Calculated properties

formula, space group, functional, remark, average DOS within approximately ±0.2 eV of the Fermi level [states/eV per atom]
Sn4Pb, I4/m, GGA-PBEsol, doubtful, 0.481